First-principles data

| compound | symmetry | system | functional | remark | result |
|---|---|---|---|---|---|
| PtNiSi<sub>2</sub>(0 1 0) | Pmc2<sub>1</sub>, No. 26 | 17.3-Å-thick slab | GGA-PBEsol | - | work function Φ 4.8 eV |
| CuAu-ordered InGaSb2 | P-4m2 | - | GGA-PBE | - | V/N 34 A^3/atom |
| ThRu<sub>2</sub>Ge<sub>2</sub>(1 0 0) | I4/mmm, No. 139 | 4.2-Å-thick slab | r²SCAN | - | work function Φ 4.4 eV |
| Hf2TiC3 | P2/m | - | GGA-PBEsol | - | DOS within ~0.4 eV of E<sub>F</sub> 0.151 states/eV per atom |
| NaO<sub>3</sub>Br(0 0 1) | P2<sub>1</sub>3, No. 198 | 6.7-Å-thick slab | GGA-PBEsol | - | surface energy 0.2 J m⁻² |
| CdZnO2 | Cm | under +3% of biaxial strain in the (10-10) plane (on the ordered crystal's own axes) | r²SCAN | - | calculated maximum bandgap in the neighbourhood of the Fermi energy 0.219 eV; calculated energy gap between occupied and unoccupied states 0.219 eV |
| LaLuAl2O6 | I-42m | - | RPBE+D3 | - | CBM effective mass 0.74 m_e |
| In<sub>4</sub>Sb<sub>3</sub>P | P-43m, No. 215 | substitutional tin impurity at the indium site, site fraction 1/16 | GGA-PBE | - | a 6.482 angstrom; average nearest-neighbor distance at the 4-coordinate dopant site 2.834 angstrom; ΔV/V (per-atom volumes) 0.749 % |
| TiTaRu<sub>2</sub>(1 1 0) | P4/mmm, No. 123 | 4.3-Å-thick slab | GGA-PBEsol | doubtful | DOS within ~0.2 eV of E<sub>F</sub> 0.799 states/eV per atom |
| Zr2NbC2N | P-3m1 | Mo substituting for Nb, 1 in 4 | r²SCAN | - | substitutional energy 1.4 eV |
| Ti<sub>3</sub>CN<sub>2</sub> | P-3m1, No. 164 | neutral nitrogen-site vacancy, 24 atoms per supercell | LAK | - | DOS within ~0.4 eV of E<sub>F</sub> 0.359 states/eV per atom |
| RuO<sub>2</sub> | P4<sub>2</sub>/mnm, No. 136 | substitutional nitrogen impurity at the oxygen site, site fraction 1/16 | r²SCAN | - | DOS within ~0.4 eV of E<sub>F</sub> 0.566 states/eV per atom |